Simulation summary

Formula  Case  Method  d(Ni-O) for the reacting bond of reactant 1 [Å]  Ni–O Mayer bond order in the first reactant (reacting bond)  q_Hirshfeld(Ni) in the first reactant [e]  d(H–N) of the reacting bond in the second reactant [Å]  Second-reactant Mayer bond order for the H–N bond that undergoes reaction
gas-phase protolysis Ni(dmap)2 + N2H4 → Ni(NH2NH)(dmap) + Hdmap  Hdmap: 1-dimethylamino-2-propanol, dmap: 1-dimethylamino-2-propoxide  ωB97X-D3(BJ)  1.84  1.19  0.17  1.02  0.99